Calculated properties

Crystal & Space group & System & Theory & Remark & Result \\
\hline
tetragonal Fe2PdRh & P4/mmm & indium-for-palladium substitution, 1 out of 8 & PBEsol & - & average DOS within approximately ±0.4 eV of the Fermi level 0.901 states/eV per atom; total magnetization of the cell 0.000 μ_B; maximum site-projected spin moment 2.845 μ_B \\
tetragonal CuNbRu2 & P4/mmm & iron-for-ruthenium substitution, 1 out of 16 & PBEsol & - & average DOS within approximately ±0.4 eV of the Fermi level 0.870 states/eV per atom; spin polarization ratio near the Fermi energy -3.49 %; total magnetization of the cell 3.122 μ_B; maximum site-projected spin moment 2.119 μ_B \\
SrCaPdGa & C2 & - & PBEsol & - & average DOS within approximately ±0.4 eV of the Fermi level 0.632 states/eV per atom \\
IrNiRu2Cu2 & C2/m & - & LDA & - & average DOS within approximately ±0.4 eV of the Fermi level 1.032 states/eV per atom \\
tetragonal Al4Ni & I4/mmm & neutral nickel monovacancy, supercell size: 45 atoms & HSE12s & doubtful & average DOS within approximately ±0.4 eV of the Fermi level 0.315 states/eV per atom \\
cubic CuPt7 & Fm-3m & antimony-for-copper substitution, 1 out of 4 & HISS & doubtful & average DOS within approximately ±0.4 eV of the Fermi level 0.752 states/eV per atom \\
IrAu8 & I4/mmm & Cu substituting for Au (next to 11 Au and 1 Ir), 6.25% Cu & PBEsol & - & average DOS within approximately ±0.4 eV of the Fermi level 0.541 states/eV per atom \\
tetragonal As2ScY2 & P4/mbm & antimony-for-arsenic substitution, 1 out of 12 & r²SCAN+SOC & - & average DOS within approximately ±0.4 eV of the Fermi level 0.685 states/eV per atom \\